Simulation summary

Q: What does transition-state theory on HSE06-D3(BJ)//r2SCAN+rVV10 with a CCSD(T) cluster correction give for the reaction SnCl4(g) + H* → SnCl3* + HCl(g) (exchange with a surface group; the two bonds swap partners) at a surface Si atom at a step's edge on hydrogen-passivated silicon (001) 2×1 surface having SB steps without rebonded edge atoms (4.73 nm² surface cell) (remark: not checked against measurements)?
A: The log10 of the rate constant of crossing the barrier in s⁻¹ (from the adsorbed state, 800 °C) is 4.2 and the log10 of the rate constant of crossing the barrier in s⁻¹ (from the adsorbed state, 1000 °C) is 5.6.

Q: What does transition-state theory on HSE06-D3(BJ)//r2SCAN+rVV10 give for the reaction OH* + CF3COOH → O2CCF3* + H2O (surface group's replacement) on OH-covered a-SiO2 with 4.1 OH nm⁻² (1.45 nm² surface cell) (remark: not checked against measurements; one patch of a glass that a learned potential made)?
A: The log10 of the rate constant of crossing the barrier in s⁻¹ (from the adsorbed state, 300 °C) is 1.5 and the log10 of the rate constant of crossing the barrier in s⁻¹ (from the adsorbed state, 400 °C) is 2.9.

Q: What does transition-state theory on rev-vdW-DF2//r2SCAN+rVV10 give for the reaction SiH2Cl2(g) → SiH2Cl* + Cl* (dissociative adsorption; SiH2Cl goes to the Ge atom and Cl to the Si atom) at the two atoms of one dimer (bare Si and bare Ge) on otherwise H-covered Si(001)-2×1 (2.36 nm² cell) (remark: r2SCAN+rVV10 missed its lab check on barriers)?
A: The log10 of the rate constant of crossing the barrier in s⁻¹ (from the adsorbed state, 800 °C) is 10.9 and the log10 of the rate constant of crossing the barrier in s⁻¹ (from the adsorbed state, 1000 °C) is 11.1.